Relaxed structures from a DFT study of Te on Ge's site at the Lomer edge dislocation in Ge (Fd-3m)

They can include metastable forms and reference structures, such as a clean host or a free molecule. Learned potentials proposed many of the starting structures, and made any amorphous part.

The defect in the dipole's cell (Ge559Te, charge +2, net moment 0.4 μB), relaxed in r2SCAN:
560
Lattice="19.962 -20.1924 -2.0262 19.9653 20.1924 1.9898 0 0 16.0607" pbc="T T T"
Ge 20.064 -18.029 -0.015
Ge 22.165 -16.587 -0.021
Ge 18.195 -16.531 -0.012
Ge 20.493 -12.269 -0.019
Ge 24.499 -12.272 -0.024
Ge 16.59 -12.212 -0.015
Ge 12.659 -12.089 -0.013
Ge 26.566 -10.85 -0.024
Ge 10.645 -10.767 -0.01
Ge 14.664 -10.768 -0.015
Ge 18.562 -10.794 -0.017
Ge 22.499 -10.819 -0.022
Ge 8.646 -6.779 -0.007
Ge 12.637 -6.779 -0.012
Ge 16.511 -6.614 -0.015
Ge 20.379 -6.494 -0.02
Ge 24.401 -6.46 -0.02
Ge 28.506 -6.333 -0.029
Ge 32.712 -6.332 -0.032
Ge 10.642 -5.48 -0.009
Ge 6.783 -5.271 -0.007
Ge 14.502 -5.27 -0.011
Ge 18.344 -5.056 -0.017
Ge 22.313 -5.03 -0.02
Ge 26.356 -4.951 -0.017
Ge 34.863 -4.951 -0.024
Ge 9.397 -1.317 -0.009
Ge 11.886 -1.318 -0.007
Ge 5.648 -0.823 -0.003
Ge 15.635 -0.823 -0.014
Ge 1.63 -0.743 0.001
Ge 19.659 -0.743 -0.016
Ge 23.689 -0.683 -0.014
Ge 37.533 -0.682 -0.028
Ge 27.747 -0.503 0.009
Ge 33.479 -0.502 0.002
Ge 30.607 -4.89 0.11
Ge 19.697 -19.439 1.99
Ge 22.341 -15.154 1.987
Ge 18.369 -15.121 1.995
Ge 20.404 -13.691 1.99
Ge 24.429 -13.736 1.984
Ge 16.521 -13.582 1.992
Ge 10.642 -9.432 1.998
Ge 14.66 -9.429 1.993
Ge 18.557 -9.402 1.991
Ge 22.493 -9.37 1.986
Ge 26.559 -9.347 1.984
Ge 30.609 -9.331 1.977
Ge 8.63 -8.109 2.001
Ge 12.657 -8.108 1.996
Ge 16.586 -7.983 1.994
Ge 20.483 -7.92 1.989
Ge 24.49 -7.921 1.988
Ge 28.573 -7.832 1.992
Ge 10.641 -4.18 1.999
Ge 6.871 -3.911 2.001
Ge 14.412 -3.91 1.996
Ge 18.156 -3.64 1.989
Ge 22.134 -3.597 1.987
Ge 26.24 -3.489 1.989
Ge 34.981 -3.491 1.983
Ge 30.612 -3.197 1.996
Ge 8.87 -2.604 1.998
Ge 12.413 -2.605 2.001
Ge 5.199 -2.22 2.004
Ge 16.086 -2.219 1.994
Ge 20.032 -2.15 1.991
Ge 24.046 -2.103 1.99
Ge 37.174 -2.103 1.974
Ge 28.201 -1.958 1.981
Ge 33.021 -1.958 1.974
Ge 8.279 1.97 2.002
Ge 13.006 1.97 1.997
Ge 4.117 2.114 2.006
Ge 17.171 2.113 1.994
Ge 21.19 2.161 1.992
Ge 25.128 2.245 2.002
Ge 36.095 2.247 1.99
Ge 28.839 2.595 1.972
Ge 32.385 2.595 1.973
Ge 10.642 3.242 1.999
Ge 6.31 3.498 2.002
Ge 14.976 3.496 1.997
Ge 19.087 3.602 1.995
Ge 23.063 3.658 1.997
Ge 26.836 3.903 1.981
Ge 34.388 3.904 1.976
Ge 30.612 4.171 1.975
Ge 8.619 7.827 2
Ge 12.672 7.827 1.998
Ge 16.754 7.918 1.996
Ge 20.761 7.92 1.992
Ge 24.663 7.978 1.986
Ge 28.595 8.102 1.982
Ge 10.645 9.333 2.001
Ge 14.685 9.341 1.998
Ge 18.753 9.37 1.995
Ge 22.692 9.397 1.988
Ge 26.591 9.423 1.985
Ge 24.74 13.577 1.986
Ge 16.854 13.73 1.998
Ge 20.874 13.695 1.992
Ge 22.908 15.133 1.988
Ge 18.941 15.16 1.992
Ge 20.058 -18.032 3.996
Ge 22.161 -16.589 3.993
Ge 18.181 -16.544 3.995
Ge 20.495 -12.266 3.996
Ge 24.501 -12.27 3.991
Ge 16.588 -12.213 4
Ge 12.658 -12.091 4.002
Ge 10.645 -10.768 4.006
Ge 14.663 -10.768 4.001
Ge 18.56 -10.795 3.999
Ge 22.501 -10.817 3.994
Ge 26.568 -10.847 3.992
Ge 8.644 -6.779 4.008
Ge 12.638 -6.778 4.003
Ge 16.514 -6.613 4
Ge 20.387 -6.492 3.994
Ge 24.418 -6.45 3.992
Ge 28.552 -6.298 3.989
Ge 32.668 -6.299 3.987
Ge 10.641 -5.481 4.006
Ge 6.78 -5.271 4.008
Ge 14.504 -5.27 4.004
Ge 18.349 -5.057 3.997
Ge 22.326 -5.031 3.994
Ge 26.388 -4.954 3.993
Ge 34.83 -4.955 3.986
Ge 30.609 -4.77 3.988
Ge 9.396 -1.317 4.006
Ge 11.886 -1.317 4.008
Ge 5.642 -0.824 4.012
Ge 15.64 -0.823 4.001
Ge 1.617 -0.745 4.014
Ge 19.671 -0.744 3.998
Ge 23.712 -0.686 3.997
Ge 37.509 -0.686 3.982
Ge 27.819 -0.544 3.993
Ge 33.404 -0.544 3.987
Ge 7.868 0.554 4.01
Ge 13.415 0.554 4.004
Ge 3.77 0.696 4.013
Ge 17.516 0.695 4.001
Ge 21.557 0.752 3.998
Ge 25.589 0.831 3.994
Ge 35.636 0.833 3.982
Ge 29.365 1.313 3.985
Ge 31.859 1.313 3.985
Ge 10.644 4.777 4.007
Ge 6.44 4.96 4.01
Ge 14.849 4.958 4.004
Ge 18.911 5.035 4.002
Ge 22.886 5.068 4.002
Ge 26.747 5.265 3.988
Ge 34.475 5.267 3.983
Ge 30.612 5.472 3.984
Ge 8.594 6.311 4.008
Ge 12.693 6.309 4.006
Ge 16.822 6.453 4.004
Ge 20.85 6.498 4.003
Ge 24.735 6.608 3.993
Ge 28.615 6.771 3.989
Ge 32.609 6.772 3.984
Ge 14.696 10.844 4.006
Ge 18.761 10.819 4.003
Ge 22.696 10.789 3.996
Ge 26.591 10.761 3.993
Ge 24.667 12.207 3.994
Ge 16.764 12.27 4.006
Ge 20.77 12.27 3.999
Ge 12.682 12.36 4.016
Ge 23.094 16.549 3.997
Ge 19.121 16.593 4
Ge 21.221 18.041 3.996
Ge 19.697 -19.439 6.002
Ge 22.34 -15.155 5.999
Ge 18.368 -15.122 5.998
Ge 20.403 -13.693 5.999
Ge 24.428 -13.737 5.997
Ge 16.52 -13.583 6.007
Ge 10.642 -9.432 6.012
Ge 14.661 -9.428 6.007
Ge 18.559 -9.4 6.005
Ge 22.498 -9.366 6
Ge 26.567 -9.339 5.997
Ge 30.609 -9.328 5.995
Ge 8.63 -8.109 6.016
Ge 12.657 -8.108 6.011
Ge 16.588 -7.983 6.008
Ge 20.486 -7.919 6.002
Ge 24.496 -7.917 5.998
Ge 28.581 -7.821 5.996
Ge 10.641 -4.179 6.013
Ge 6.869 -3.91 6.016
Ge 14.413 -3.91 6.011
Ge 18.16 -3.64 6.003
Ge 22.143 -3.596 6
Ge 26.258 -3.488 5.997
Ge 34.963 -3.49 5.991
Ge 30.612 -3.223 5.994
Ge 8.869 -2.604 6.013
Ge 12.413 -2.605 6.015
Ge 5.195 -2.221 6.019
Ge 16.089 -2.219 6.008
Ge 20.038 -2.152 6.005
Ge 24.059 -2.106 6.002
Ge 37.16 -2.107 5.987
Ge 28.229 -1.965 5.997
Ge 32.993 -1.965 5.991
Ge 8.278 1.97 6.016
Ge 13.007 1.969 6.011
Ge 4.114 2.113 6.02
Ge 17.173 2.112 6.007
Ge 21.195 2.159 6.004
Ge 25.149 2.227 6
Ge 36.073 2.23 5.988
Ge 28.837 2.601 5.993
Ge 32.386 2.6 5.994
Ge 10.641 3.241 6.014
Ge 6.308 3.497 6.016
Ge 14.977 3.495 6.012
Ge 19.091 3.601 6.009
Ge 23.075 3.645 6.005
Ge 26.836 3.906 5.997
Ge 34.387 3.907 5.992
Ge 30.612 4.173 5.994
Ge 8.621 7.832 6.014
Ge 12.67 7.83 6.012
Ge 16.753 7.92 6.012
Ge 20.758 7.924 6.007
Ge 24.665 7.977 6.001
Ge 28.596 8.101 5.997
Ge 10.645 9.341 6.014
Ge 14.684 9.343 6.014
Ge 18.752 9.372 6.01
Ge 22.693 9.395 6.003
Ge 26.592 9.422 6
Ge 24.736 13.578 6.001
Ge 16.839 13.739 6.011
Ge 20.866 13.698 6.006
Ge 22.902 15.133 6.003
Ge 18.928 15.16 6.007
Ge 20.063 -18.029 8.007
Ge 22.165 -16.587 8.006
Ge 18.194 -16.532 8.003
Ge 20.493 -12.27 8.008
Ge 24.5 -12.271 8.004
Ge 16.59 -12.212 8.014
Ge 12.659 -12.09 8.017
Ge 10.645 -10.768 8.021
Ge 14.664 -10.768 8.015
Ge 18.561 -10.795 8.012
Ge 22.498 -10.82 8.005
Ge 26.567 -10.848 8.001
Ge 8.645 -6.779 8.023
Ge 12.638 -6.778 8.018
Ge 16.514 -6.613 8.015
Ge 20.387 -6.492 8.008
Ge 24.418 -6.45 8.004
Ge 28.552 -6.298 8.002
Ge 32.668 -6.299 8
Ge 10.641 -5.48 8.021
Ge 6.78 -5.271 8.023
Ge 14.505 -5.271 8.019
Ge 18.35 -5.057 8.012
Ge 22.326 -5.031 8.008
Ge 26.389 -4.954 8.002
Ge 34.829 -4.955 7.996
Ge 30.609 -4.77 8.001
Ge 9.396 -1.316 8.02
Ge 11.886 -1.317 8.022
Ge 5.642 -0.824 8.026
Ge 15.64 -0.823 8.014
Ge 1.617 -0.744 8.027
Ge 19.671 -0.744 8.011
Ge 23.712 -0.686 8.006
Ge 37.508 -0.686 7.991
Ge 27.819 -0.544 8.001
Ge 33.404 -0.544 7.995
Ge 7.868 0.554 8.024
Ge 13.415 0.554 8.018
Ge 3.769 0.696 8.027
Ge 17.516 0.695 8.015
Ge 21.557 0.752 8.011
Ge 25.589 0.832 8.007
Ge 35.635 0.833 7.994
Ge 29.365 1.313 8.002
Ge 31.859 1.313 8.003
Ge 10.644 4.778 8.021
Ge 6.44 4.96 8.023
Ge 14.848 4.959 8.018
Ge 18.912 5.035 8.014
Ge 22.886 5.067 8.005
Ge 26.747 5.264 8.006
Ge 34.474 5.266 8.001
Ge 30.611 5.472 8.003
Ge 8.595 6.312 8.021
Ge 12.692 6.311 8.019
Ge 16.822 6.452 8.018
Ge 20.85 6.497 8.011
Ge 24.735 6.607 8.009
Ge 28.615 6.771 8.005
Ge 32.608 6.771 8
Ge 18.757 10.822 8.016
Ge 22.694 10.79 8.01
Ge 26.59 10.762 8.007
Ge 14.688 10.852 8.019
Ge 24.665 12.208 8.008
Ge 16.757 12.273 8.017
Ge 20.767 12.271 8.012
Ge 12.673 12.37 8.02
Ge 23.089 16.55 8.011
Ge 19.112 16.594 8.014
Ge 21.215 18.04 8.01
Ge 19.712 -19.434 10.016
Ge 22.341 -15.155 10.015
Ge 18.368 -15.124 10.017
Ge 20.403 -13.693 10.016
Ge 24.429 -13.737 10.012
Ge 16.523 -13.582 10.022
Ge 10.642 -9.432 10.027
Ge 14.661 -9.429 10.022
Ge 18.558 -9.402 10.019
Ge 22.493 -9.371 10.012
Ge 26.559 -9.348 10.009
Ge 30.608 -9.331 10.011
Ge 8.63 -8.109 10.031
Ge 12.657 -8.108 10.026
Ge 16.587 -7.983 10.022
Ge 20.483 -7.92 10.016
Ge 24.489 -7.922 10.008
Ge 28.572 -7.832 9.999
Ge 10.641 -4.18 10.028
Ge 6.871 -3.91 10.03
Ge 14.412 -3.911 10.025
Ge 18.156 -3.641 10.018
Ge 22.134 -3.598 10.013
Ge 26.24 -3.489 10.005
Ge 34.981 -3.49 9.999
Ge 30.611 -3.196 9.993
Ge 8.87 -2.604 10.028
Ge 12.413 -2.605 10.03
Ge 5.198 -2.22 10.033
Ge 16.085 -2.219 10.023
Ge 20.032 -2.151 10.02
Ge 24.045 -2.103 10.014
Ge 37.173 -2.103 9.999
Ge 28.2 -1.957 10.014
Ge 33.02 -1.958 10.008
Ge 8.279 1.97 10.03
Ge 13.006 1.97 10.025
Ge 4.117 2.114 10.033
Ge 17.17 2.113 10.021
Ge 21.19 2.161 10.016
Ge 25.128 2.244 9.998
Ge 36.094 2.247 9.986
Ge 28.839 2.595 10.015
Ge 32.385 2.594 10.015
Ge 10.641 3.241 10.027
Ge 6.31 3.498 10.03
Ge 14.975 3.496 10.025
Ge 19.088 3.602 10.023
Ge 23.062 3.658 10.013
Ge 26.836 3.902 10.014
Ge 34.388 3.904 10.008
Ge 30.612 4.171 10.013
Ge 8.62 7.831 10.029
Ge 12.67 7.83 10.027
Ge 16.753 7.919 10.024
Ge 20.761 7.919 10.019
Ge 24.663 7.978 10.015
Ge 28.595 8.101 10.011
Ge 10.645 9.34 10.027
Ge 14.684 9.343 10.023
Ge 18.753 9.369 10.021
Ge 22.692 9.396 10.017
Ge 26.591 9.422 10.015
Ge 24.736 13.578 10.015
Ge 16.839 13.74 10.023
Ge 20.866 13.698 10.02
Ge 22.902 15.133 10.018
Ge 18.928 15.16 10.02
Ge 30.607 -4.89 11.878
Ge 20.064 -18.029 12.026
Ge 22.165 -16.587 12.023
Ge 18.191 -16.536 12.026
Ge 20.493 -12.269 12.025
Ge 24.499 -12.272 12.02
Ge 16.59 -12.212 12.03
Ge 12.659 -12.089 12.032
Ge 26.566 -10.85 12.017
Ge 10.645 -10.768 12.036
Ge 14.665 -10.768 12.031
Ge 18.562 -10.794 12.028
Ge 22.499 -10.819 12.021
Ge 8.645 -6.779 12.038
Ge 12.637 -6.779 12.033
Ge 16.511 -6.614 12.029
Ge 20.379 -6.495 12.022
Ge 24.401 -6.461 12.016
Ge 28.506 -6.333 12.02
Ge 32.713 -6.333 12.019
Ge 10.641 -5.481 12.036
Ge 6.782 -5.271 12.038
Ge 14.502 -5.27 12.034
Ge 18.343 -5.056 12.027
Ge 22.313 -5.031 12.022
Ge 26.355 -4.951 12.011
Ge 34.862 -4.952 12.006
Ge 9.396 -1.317 12.035
Ge 11.886 -1.318 12.037
Ge 5.648 -0.823 12.04
Ge 15.634 -0.823 12.029
Ge 1.629 -0.743 12.041
Ge 19.658 -0.743 12.025
Ge 23.688 -0.684 12.017
Ge 37.533 -0.682 12.001
Ge 27.745 -0.503 11.986
Ge 33.479 -0.502 11.979
Ge 7.871 0.555 12.038
Ge 13.412 0.555 12.033
Ge 3.777 0.698 12.041
Ge 17.509 0.697 12.029
Ge 21.542 0.755 12.025
Ge 25.542 0.861 12.006
Ge 35.682 0.864 11.994
Ge 29.36 1.3 12.026
Ge 31.865 1.301 12.026
Ge 10.644 4.777 12.035
Ge 6.439 4.959 12.038
Ge 14.849 4.957 12.033
Ge 18.911 5.035 12.03
Ge 22.887 5.065 12.025
Ge 26.744 5.266 12.019
Ge 34.477 5.267 12.014
Ge 30.612 5.477 12.017
Ge 8.594 6.31 12.036
Ge 12.693 6.309 12.033
Ge 16.821 6.452 12.032
Ge 20.85 6.496 12.029
Ge 24.733 6.609 12.023
Ge 28.613 6.772 12.02
Ge 32.61 6.773 12.015
Ge 14.696 10.844 12.031
Ge 18.761 10.818 12.029
Ge 22.695 10.789 12.024
Ge 26.59 10.761 12.022
Ge 24.666 12.207 12.022
Ge 16.764 12.269 12.027
Ge 20.769 12.27 12.026
Ge 12.681 12.36 12.024
Ge 23.093 16.55 12.026
Ge 19.12 16.593 12.027
Ge 21.221 18.041 12.024
Ge 19.712 -19.434 14.037
Ge 22.341 -15.155 14.032
Ge 18.368 -15.124 14.036
Ge 20.403 -13.693 14.033
Ge 24.429 -13.737 14.028
Ge 16.523 -13.582 14.038
Ge 10.642 -9.432 14.043
Ge 14.661 -9.429 14.038
Ge 18.558 -9.401 14.036
Ge 22.493 -9.37 14.03
Ge 26.556 -9.351 14.027
Ge 30.608 -9.344 14.025
Ge 8.63 -8.109 14.046
Ge 12.657 -8.108 14.041
Ge 16.587 -7.982 14.038
Ge 20.483 -7.918 14.033
Ge 24.49 -7.92 14.028
Ge 28.574 -7.847 14.026
Ge 10.641 -4.18 14.044
Ge 6.877 -3.912 14.046
Ge 14.405 -3.912 14.041
Ge 18.135 -3.643 14.034
Ge 22.08 -3.603 14.03
Ge 26.091 -3.52 14.027
Ge 35.128 -3.517 14.021
Te 30.603 -3.155 14.024
Ge 8.873 -2.604 14.043
Ge 12.41 -2.604 14.045
Ge 5.211 -2.219 14.049
Ge 16.074 -2.218 14.039
Ge 20.001 -2.148 14.036
Ge 23.966 -2.098 14.032
Ge 37.255 -2.097 14.017
Ge 27.878 -1.869 14.028
Ge 33.344 -1.865 14.021
Ge 8.279 1.97 14.047
Ge 13.006 1.969 14.041
Ge 17.17 2.112 14.038
Ge 21.19 2.16 14.034
Ge 25.135 2.238 14.031
Ge 36.089 2.241 14.019
Ge 28.838 2.603 14.024
Ge 32.386 2.602 14.024
Ge 10.641 3.242 14.043
Ge 6.31 3.498 14.046
Ge 14.976 3.496 14.042
Ge 19.087 3.602 14.039
Ge 23.066 3.653 14.035
Ge 26.833 3.906 14.028
Ge 34.391 3.907 14.022
Ge 30.612 4.176 14.024
Ge 8.619 7.827 14.044
Ge 12.671 7.826 14.042
Ge 16.754 7.918 14.04
Ge 20.76 7.92 14.036
Ge 24.663 7.978 14.031
Ge 28.595 8.102 14.027
Ge 10.645 9.333 14.04
Ge 14.685 9.34 14.039
Ge 18.753 9.37 14.038
Ge 22.691 9.397 14.032
Ge 26.59 9.423 14.03
Ge 24.739 13.577 14.03
Ge 16.855 13.729 14.035
Ge 20.873 13.695 14.034
Ge 22.908 15.133 14.033
Ge 18.941 15.16 14.035
Ge 4.117 2.114 14.05
Ge 13.413 0.554 16.05
Ge 17.51 0.697 16.047
Ge 21.543 0.756 16.045
Ge 35.683 0.864 16.044
Ge 29.36 1.301 16.022
Ge 31.866 1.301 16.023
Ge 14.849 4.957 16.049
Ge 18.911 5.035 16.046
Ge 22.887 5.065 16.044
Ge 26.744 5.266 16.035
Ge 34.477 5.267 16.03
Ge 30.612 5.477 16.032
Ge 16.822 6.452 16.049
Ge 20.851 6.496 16.045
Ge 24.733 6.609 16.039
Ge 28.613 6.772 16.035
Ge 32.611 6.773 16.03
Ge 14.699 10.84 16.049
Ge 18.761 10.819 16.046
Ge 22.695 10.789 16.04
Ge 26.59 10.762 16.038
Ge 24.666 12.208 16.038
Ge 16.763 12.271 16.047
Ge 20.769 12.271 16.043
Ge 23.114 16.548 16.041
Ge 19.175 16.588 16.044
Ge 21.252 18.044 16.041
Ge 7.871 0.555 16.055
Ge 3.777 0.698 16.059
Ge 25.543 0.861 16.056
Ge 10.644 4.776 16.052
Ge 6.439 4.959 16.054
Ge 8.594 6.31 16.052
Ge 12.693 6.309 16.05
Ge 12.679 12.346 16.05
